Calculated properties

Ta2O5–SiO2–HfO2 glass (25 mol% Ta2O5, 48.8 mol% SiO2, 26.2 mol% HfO2)
functional: r2SCAN+rVV10
remark: a learned potential made the glass
specific heat capacity in the harmonic approximation at 500 K: 0.431 J/(g K)
specific heat capacity in the harmonic approximation at 600 K: 0.452 J/(g K)

SiO2–B2O3–Al2O3 glass (72.6 mol% SiO2, 15.3 mol% B2O3, 12.1 mol% Al2O3)
functional: r2SCAN+rVV10
remark: a learned potential made the glass; the cells have voids
specific heat capacity in the harmonic approximation at 100 K: 0.276 J/(g K)
specific heat capacity in the harmonic approximation at 150 K: 0.431 J/(g K)
specific heat capacity in the harmonic approximation at 200 K: 0.564 J/(g K)
specific heat capacity in the harmonic approximation at 250 K: 0.677 J/(g K)
specific heat capacity in the harmonic approximation at 300 K: 0.772 J/(g K)
specific heat capacity in the harmonic approximation at 400 K: 0.921 J/(g K)

amorphous Sb25As23Ge12Se40
functional: r2SCAN+rVV10
remark: a learned potential made the glass
specific heat capacity in the harmonic approximation at 500 K: 0.279 J/(g K)
specific heat capacity in the harmonic approximation at 600 K: 0.280 J/(g K)

Ga28As36S36 glass (at.%)
functional: r2SCAN+rVV10
remark: a learned potential made the glass
specific heat capacity in the harmonic approximation at 100 K: 0.243 J/(g K)
specific heat capacity in the harmonic approximation at 150 K: 0.316 J/(g K)
specific heat capacity in the harmonic approximation at 200 K: 0.356 J/(g K)
specific heat capacity in the harmonic approximation at 250 K: 0.379 J/(g K)
specific heat capacity in the harmonic approximation at 300 K: 0.393 J/(g K)
specific heat capacity in the harmonic approximation at 400 K: 0.408 J/(g K)

amorphous B40Mo31W19Si10
functional: r2SCAN
remark: a learned potential made the glass
specific heat capacity in the harmonic approximation at 500 K: 0.314 J/(g K)
specific heat capacity in the harmonic approximation at 600 K: 0.323 J/(g K)

amorphous Sn65In25Ga10 oxide
functional: r2SCAN+rVV10
remark: a learned potential made the glass
specific heat capacity in the harmonic approximation at 500 K: 0.444 J/(g K)
specific heat capacity in the harmonic approximation at 600 K: 0.458 J/(g K)

Ta2O5–Al2O3–ZrO2 glass (84.8 mol% Ta2O5, 5.7 mol% Al2O3, 9.5 mol% ZrO2)
functional: r2SCAN+rVV10
remark: a learned potential made the glass
specific heat capacity in the harmonic approximation at 500 K: 0.363 J/(g K)
specific heat capacity in the harmonic approximation at 600 K: 0.377 J/(g K)

Zr0.47Al0.31Hf0.11Y0.11O1.49N0.2 glass
functional: r2SCAN+rVV10
remark: a learned potential made the glass
specific heat capacity in the harmonic approximation at 100 K: 0.168 J/(g K)
specific heat capacity in the harmonic approximation at 150 K: 0.267 J/(g K)
specific heat capacity in the harmonic approximation at 200 K: 0.349 J/(g K)
specific heat capacity in the harmonic approximation at 250 K: 0.410 J/(g K)
specific heat capacity in the harmonic approximation at 300 K: 0.456 J/(g K)
specific heat capacity in the harmonic approximation at 400 K: 0.516 J/(g K)

SnO2–Ga2O3–In2O3 glass (84.4 mol% SnO2, 9.8 mol% Ga2O3, 5.8 mol% In2O3)
functional: r2SCAN+rVV10
remark: a learned potential made the glass
specific heat capacity in the harmonic approximation at 500 K: 0.455 J/(g K)
specific heat capacity in the harmonic approximation at 600 K: 0.471 J/(g K)

In2O3–Ga2O3–SnO2 glass (40 mol% In2O3, 26.7 mol% Ga2O3, 33.3 mol% SnO2)
functional: r2SCAN+rVV10
remark: a learned potential made the glass
specific heat capacity in the harmonic approximation at 500 K: 0.460 J/(g K)
specific heat capacity in the harmonic approximation at 600 K: 0.474 J/(g K)

40P2O5·20Al2O3·35Na2O·5K2O glass
functional: r2SCAN+rVV10
remark: a learned potential made the glass
specific heat capacity in the harmonic approximation at 100 K: 0.354 J/(g K)
specific heat capacity in the harmonic approximation at 150 K: 0.508 J/(g K)
specific heat capacity in the harmonic approximation at 200 K: 0.627 J/(g K)
specific heat capacity in the harmonic approximation at 250 K: 0.722 J/(g K)
specific heat capacity in the harmonic approximation at 300 K: 0.798 J/(g K)
specific heat capacity in the harmonic approximation at 400 K: 0.912 J/(g K)

N49Si46B5 glass (mass density 2.811 g cm⁻³)
functional: r2SCAN+rVV10
remark: a learned potential made the glass
specific heat capacity in the harmonic approximation at 500 K: 0.969 J/(g K)
specific heat capacity in the harmonic approximation at 600 K: 1.03 J/(g K)

B33H6Si61 glass (mass density 2.066 g cm⁻³)
functional: r2SCAN+rVV10
remark: a learned potential made the glass
specific heat capacity in the harmonic approximation at 500 K: 1.02 J/(g K)
specific heat capacity in the harmonic approximation at 600 K: 1.07 J/(g K)

ZrO2–TiO2–Al2O3 glass (62.6 mol% ZrO2, 25.7 mol% TiO2, 11.7 mol% Al2O3)
functional: r2SCAN+rVV10
remark: a learned potential made the glass
specific heat capacity in the harmonic approximation at 500 K: 0.647 J/(g K)
specific heat capacity in the harmonic approximation at 600 K: 0.672 J/(g K)

glassy Fe40B30Co30
functional: r2SCAN
remark: a learned potential made the glass
specific heat capacity in the harmonic approximation at 500 K: 0.535 J/(g K)
specific heat capacity in the harmonic approximation at 600 K: 0.547 J/(g K)

silicon aluminum oxynitride glass (Si0.66Al0.34O1.544N0.191)
functional: r2SCAN+rVV10
remark: a learned potential made the glass
specific heat capacity in the harmonic approximation at 500 K: 0.982 J/(g K)
specific heat capacity in the harmonic approximation at 600 K: 1.05 J/(g K)